Task: estimate the non-spin-polarized r2SCAN+rVV10//rev-vdW-DF2 result for the conversion of adsorbed CH2C(C)C(C)CHO and adsorbed oxygen into adsorbed CH2C(C)C(C)CO and adsorbed OH on Ru(0001) (remark: the same calculation in rev-vdW-DF2 missed its lab check; these minima needn't be the lowest).
Answer: forward barrier from the local minimum just before the transition state 1.296 eV and reverse barrier from the local minimum just after the transition state 0.867 eV

Q: What does DFT (r2SCAN) give for the V_O defect in baddeleyite (ZrO2) (O sublattice position coordinated by 3 Zr atoms, mean separation 2.09 Å, total spin magnetization 1 μB (charge state +1), 0 μB (charge state 0), metastable state of the 0 defect) (remark: this method missed its lab check)?
A: The transition level above valence band (+1/0) is 3.39 eV and the transition level below conduction band (+1/0) is 0.76 eV.

Q: What does r2SCAN+rVV10 give for initially bare monoclinic HfO2(-111), after adsorbing 0.8 HCl per nm² (1.31 nm² cell)?
A: The number of broken back bonds in the cell is 0.0.

Task: estimate the PBE0-D3(BJ)/SMD//B3LYP-D4 result for the aqueous cleavage of the Si-Ge bond of SiF3-GeH3 (a cluster model of SiGe) by OH⁻ (3 further explicit waters, etchant at 1 mol/L, associative path) (remark: this method missed its lab check; in ωB97M-V/SMD it lies below a neighboring minimum, so is no barrier from that side).
Answer: Gibbs energy of the second transition state relative to the separated reactants (2 H transfers, 25 °C) 11.2 kJ/mol and Gibbs energy of the fifth transition state relative to the separated reactants (H transfer, 25 °C) -38.2 kJ/mol

Task: estimate the ωB97X-D3(BJ) result for the reactant complex (RC) of WCl5(g) + Si(OCH3)(OSiH3)3(g) → W(OSi(OSiH3)3)Cl4(g) + CH3Cl(g) (doublet; second reactant: a molecular model of a methoxy group; surface modeled: silica).
Answer: entropy at 298 K and 1 bar relative to the separated reactants -221.3 J/(mol K), total Hirshfeld charge on the first reactant's atoms -0.07 e and net spin population on the first reactant's atoms 0.98

Task: estimate the DFT (r2SCAN) result for an O dangling bond (backed by one Si) with added H near the interface of SiO2 on Si(110) (within non-crystalline SiO2, 5.8 Å from interface no. 1) (remark: one site in one model; shallow levels aren't counted; a lower structure may be missing).
Answer: stable charge across the gap of Si 0.00 e

Task: estimate the ωB97M-V//ωB97X-D3(BJ) result for gaseous Cu(allyl) (name: (allyl)copper).
Answer: C 2p share of the orbital emptied by vertical ionization 69 %, Cu 4s share of the orbital emptied by vertical ionization 21 %, Cu 3d share of the orbital emptied by vertical ionization 5 % and root-mean-square radius of the orbital emptied by vertical ionization 2.0 Å

Task: estimate the r2SCAN ΔSCF on r2SCAN+rVV10 geometries result for a surface Si atom (bonded to H, 3 Co and 3 Si; level with the adsorbate-free surface's top heavy atom) beside reacted GeH4 (split into GeH2 (on Co and Si) and 2 × H (on Si)) on pristine CoSi2(111) terminated by a complete Si–Co–Si triple layer (adsorption density 0.91 nm⁻²) (remark: its lab check passed, but had no case like this; other products may be lower).
Answer: core-level Si 2p3/2 binding energy (from the Fermi level, calibrated to one measured line) 98.97 eV, core-level Si 2p3/2 binding-energy shift (relative to the substrate's own line) -0.42 eV, initial-state part of the Si 2p3/2 shift (relative to the substrate's own line) -0.46 eV and final-state (screening) part of the Si 2p3/2 shift (relative to the substrate's own line) 0.04 eV

Q: What does r2SCAN+rVV10 with HSE06 band edges give for the Sr_W defect in 2H-WS2 (remark: not converged with the cell's size; a lower state may be missing)?
A: The zero phonon line (hole capture at charge -2) is 0.86 eV, the relaxation energy (hole capture at charge -2) is 0.06 eV and the emission width at 300 K (hole capture at charge -2) is 0.14 eV.

Task: estimate the a collision-limit estimate on PBE0-D3(BJ) result for the gas-phase reaction SiH3(OH) → SiH3 + OH (remark: not checked against measurements).
Answer: log10 of an upper bound on the high-pressure rate constant in s⁻¹ (200 °C) -36.6, log10 of an upper bound on the high-pressure rate constant in s⁻¹ (300 °C) -27.1 and log10 of an upper bound on the high-pressure rate constant in s⁻¹ (400 °C) -20.5

Q: What does ωB97M-V//ωB97X-D3(BJ) give for gas-phase fragmentation of the SeH(CF3)⁻ anion to SeH⁻ and neutral CF3 (remark: not checked against measurements)?
A: The dissociation energy at 0 K is 0.84 eV.

Q: What does HSE06-D3(BJ)//r2SCAN+rVV10 give for the reaction BH3(g) → BH2* + H* (dissociative adsorption) at two neighbouring atoms of a step's edge (bare C and bare C) on otherwise H-passivated 4H-SiC(0001) surface with bilayer-high steps (2.62 nm² surface cell) (remark: not checked against measurements)?
A: The adsorption energy before reaction (negative if bound) is -0.93 eV and the reaction energy (from the separated reactants to the product) is -4.66 eV.

Task: estimate the DFT (r2SCAN) result for an O atom (bonded to 2 In and 2 Zn; 3.60 Å from the defect) at an O vacancy (charge +2; the missing O was bonded to 2 In and 1 Ga; nearest metals In at 2.2 Å, Ga at 2.5 Å, Zn at 3.2 Å, Zn at 3.3 Å and In at 3.3 Å) in amorphous phase of In-Ga-Zn-O with 5:1:6 cation stoichiometry (remark: such values missed their lab check; a learned potential made the glass; includes a lasting rearrangement of the glass).
Answer: quadrupole coupling C_Q of ¹⁷O 5.36 MHz and field-gradient asymmetry η 0.30

Task: estimate the RPBE//rev-vdW-DF2 result for cubic Nb2F5 (space group Im-3m, cubic) (remark: not checked against measurements; has imaginary modes; open d shells are described poorly without a U).
Answer: harmonic free energy of formation at 200 °C (from solid Nb and F2 gas at 1 bar) -2.335 eV/atom, harmonic free energy of formation at 300 °C (from solid Nb and F2 gas at 1 bar) -2.275 eV/atom and harmonic free energy of formation at 400 °C (from solid Nb and F2 gas at 1 bar) -2.215 eV/atom

Task: estimate the r2SCAN+rVV10 result for a shorted capacitor of wurtzite Al0.75Y0.25N (0001) between Ta-ended TaN(111) electrodes (8 cation planes thick, ordered alloy with zigzag chains of the rarer cation, rock-salt TaN strained to fit the film, abrupt single-domain model, planes counted from the interface that the polarization points away from) (remark: not checked against measurements; the electrode is strained by up to 7.8%; an electrode reconstructed).
Answer: density of states at the Fermi level in cation plane 7 0.0027 per eV per cation and density of states at the Fermi level in cation plane 8 0.0094 per eV per cation

Q: What does RPBE ΔSCF on r2SCAN+rVV10 geometries give for a surface Ru atom (bonded to 6 Al and 4 Ru, and to 2 Cl of the adsorbate; 0.2 Å above the adsorbate-free surface's top heavy atom) beside reacted InCl3 (split into ClIn (on Ru) and 2 × Cl (on Al and Ru)) on clean RuAl(110) (adsorption density 1.00 nm⁻²) (remark: its lab check passed, but had no case like this; other products may be lower)?
A: The core-level Ru 3d5/2 binding-energy shift (relative to the substrate's own line) is 0.18 eV.

Task: estimate the DFT (PBEsol) result for diffusion of the interstitial Cu along the Σ3 (112)[1-10] symmetric tilt grain boundary in rock-salt TiN (remark: not checked against measurements; a path might leave an antisite behind).
Answer: migration barrier (along [11-1]) 5.68 eV, migration barrier in the easiest direction minus the bulk's 0.73 eV and migration barrier in the easiest direction minus the bulk's, plus the segregation energy -5.52 eV

Task: estimate the DFT (r2SCAN) result for Mg at the Σ17 (530)[001] symmetrical tilt grain boundary in body-centred cubic Mo (A = 0.87 nm² per solute) (remark: this method missed its lab check).
Answer: segregation energy from a substitutional site in bulk Mo (negative if bound) (most stable site) -0.36 eV

Task: estimate the HSE06 on r2SCAN geometries result for an O atom (bonded to 3 Ga at 1.84 to 1.87 Å) in amorphous Ga-Zn oxide (Ga:Zn = 2:1) (defect-free, quenched sample 1) (remark: such values missed their lab check; a learned potential made the glass).
Answer: quadrupole coupling C_Q of ¹⁷O 6.07 MHz

Q: What does r2SCAN+rVV10 give for the removal of one surface atom as InF3(g) on rearranged model of OH-containing a-InGaZnO4 with HF adsorbed at an areal density of 3.4 nm⁻² (1.16 nm² surface cell) (remark: not checked against measurements; a rebuilt layer, which a real surface needn't reach; an upper bound; one patch of a glass that a learned potential made)?
A: The removal energy (at the easiest site found, with any ligands taken from the surface) is 5.02 eV.

Q: What does r2SCAN on HSE06 geometries give for C on Si's site next to a vacancy of O in α-quartz SiO2 (space group P3221) (charge -1, spin 1/2, about C1 symmetry, nucleus: O with 1 C at 1.35 Å and 1 Si at 1.69 Å, 1.35 Å from the atom with the most spin) (remark: in a test radical the isotropic part was over 25% off the all-electron value)?
A: The isotropic ¹⁷O hyperfine coupling a is -38.8 MHz and the axial ¹⁷O hyperfine coupling b (A∥ = a + 2b) is -17.9 MHz.

Q: What does r2SCAN on HSE06 geometries give for the Ni_Ga defect in β-Ga2O3 (charge -1, spin 1, on the Ga site with 6 O at a mean 2.00 Å, about Cs symmetry, nucleus: Ga with 4 O at 1.80 to 1.88 Å, 3.35 Å from the atom with the most spin, mean of 2 alike)?
A: The quadrupole coupling eQVzz/h of ⁶⁹Ga is 18.8 MHz and the net spin on the atom (in its Voronoi cell) is 0.004 electrons.

Task: estimate the a mean-field microkinetic model on rev-vdW-DF2 (worse than guessing on published processes) result for thermal ALD of NbSi2 on Si-terminated NbSi2(10-12) from NbCp(CO)4, then SiH4, then H2 (doses: 10 Pa for 2 s then 100 Pa for 10 s then 100 Pa for 10 s, with 5 s purges) (remark: this model missed its lab check; the model has no sink for the precursor's carbon, so any that stays limits growth; saturation is unsure, as dense layers rebuild the surface; no growth of NbSi2, with solid SiC favoured; that may be false, as this functional puts deposition too far uphill).
Answer: net Nb growth per cycle (100 °C) 0.00 atoms/nm², net Si growth per cycle (100 °C) 0.00 atoms/nm², net Nb growth per cycle (200 °C) 0.00 atoms/nm², net Si growth per cycle (200 °C) 0.00 atoms/nm², net Nb growth per cycle (300 °C) 0.00 atoms/nm² and net Si growth per cycle (300 °C) 0.00 atoms/nm²

Q: What does r2SCAN-D4/SMD//B3LYP-D4 with no outer waters and a literature proton hydration energy give for the aqueous half-reaction [MnO3(OH)] + e⁻ ⇌ [MnO3(OH)]⁻ (remark: the same calculation in ωB97M-V/SMD missed its lab check; the method's mean absolute error on like measurements is 0.26 V)?
A: The standard reduction potential vs SHE is 1.34 V.